Simulation summary

At the r2SCAN meta-GGA level, B on Si's site next to Mg on Si's site in α-quartz SiO2 (P3221) (charge 0, C1 symmetry) shows an average B–O bond length over 3 bonds to the defect B of 1.366 angstrom, a bond length r(O–O) in the defect center of 1.342 angstrom and a total magnetic moment (spin contribution) of 1 μ_B.
According to HSE06 at r2SCAN's lattice, the B_Mg–V_O pair in periclase (MgO) (charge state +3, Cs symmetry) has an average B–O bond length over 3 bonds to the defect B of 1.398 angstrom.